Calculated properties

HSE06 with spin–orbit coupling predicts that p-type transport in LaRhO$_{3}$ (lanthanum rhodate) in No. 62 has a Seebeck coefficient S at T = 300 K and doping concentration 1e+18 cm⁻³ of 600 uV/K, a Seebeck coefficient S at T = 300 K and doping concentration 1e+19 cm⁻³ of 402 uV/K, a Seebeck coefficient S at T = 300 K and doping concentration 1e+20 cm⁻³ of 214 uV/K and a Seebeck coefficient S at T = 300 K and doping concentration 1e+21 cm⁻³ of 81 uV/K.
r2SCAN with spin–orbit coupling predicts that electrons in RbSc3F10 in Pmma has a Seebeck coefficient S at T = 300 K and doping concentration 1e+18 cm⁻³ of -669 uV/K, a Seebeck coefficient S at T = 300 K and doping concentration 1e+19 cm⁻³ of -471 uV/K, a Seebeck coefficient S at T = 300 K and doping concentration 1e+20 cm⁻³ of -281 uV/K and a Seebeck coefficient S at T = 300 K and doping concentration 1e+21 cm⁻³ of -126 uV/K.
HSE06 with spin–orbit coupling gives conduction electrons in Ag$_{2}$GeSeS$_{2}$ in No. 36 a Seebeck coefficient S at T = 300 K and doping concentration 1e+18 cm⁻³ of -275 uV/K, a Seebeck coefficient S at T = 300 K and doping concentration 1e+19 cm⁻³ of -108 uV/K and a Seebeck coefficient S at T = 300 K and doping concentration 1e+20 cm⁻³ of -30 uV/K.
r2SCAN with spin–orbit coupling predicts that p-type transport in La$_{3}$AlS$_{6}$ in No. 36 has a Seebeck coefficient S at T = 300 K and doping concentration 1e+18 cm⁻³ of 576 uV/K, a Seebeck coefficient S at T = 300 K and doping concentration 1e+19 cm⁻³ of 379 uV/K, a Seebeck coefficient S at T = 300 K and doping concentration 1e+20 cm⁻³ of 191 uV/K and a Seebeck coefficient S at T = 300 K and doping concentration 1e+21 cm⁻³ of 40 uV/K.